DFT results

Q: What does HSE06 give for Pd on In's site in InAl7N8 (Cm) (an ordered alloy)?
A: The minimum Pd–N interatomic distance in charge state +2 is 1.94 Å, the magnitude of the Pd displacement from its lattice site for defect charge +2 is 0.09 Å, the minimum Pd–N interatomic distance in charge state +1 is 1.98 Å, the magnitude of the Pd displacement from its lattice site for defect charge +1 is 0.04 Å, the minimum Pd–N interatomic distance in charge state 0 is 2.06 Å and the magnitude of the Pd displacement from its lattice site for defect charge 0 is 0.02 Å.

Q: What does DD-RSH-CAM give for a Pd-for-Al substitution (Pd_Al) in Al7BN8 (Cm, no. 8) (an ordered alloy, on the 4b site with 4 N neighbours at a mean 1.90 Å)?
A: The minimum Pd–N interatomic distance in charge state -3 is 2.08 Å and the magnitude of the Pd displacement from its lattice site for defect charge -3 is 0.63 Å.

Q: What does r²SCAN give for Pd in an interstitial position (Pd_i) in YAl3N4 (Cm, no. 8) (an ordered alloy) (remark: this charge state isn't settled)?
A: The minimum Pd–N interatomic distance in charge state +3 is 2.20 Å, the minimum Pd–N interatomic distance in charge state +2 is 2.19 Å, the minimum Pd–N interatomic distance in charge state +1 is 2.04 Å, the minimum Pd–N interatomic distance in charge state 0 is 1.98 Å and the minimum Pd–N interatomic distance in charge state -1 is 2.35 Å.